First-principles data

compound  measured  theory  E_form [eV atom⁻¹]
orthorhombic As2O5  formation enthalpy -221.1 kcal/mol, or -1.37 eV/atom (298 K)  PET-OMATPES (a learned potential that was trained on r2SCAN), at its own relaxed structure and not DFT's  -1.19